DFT results

Task: estimate the r2SCAN+rVV10 result for Rb2NaAgTi2O6 (C2, No. 5).
Answer: CBM effective mass 1.02 m₀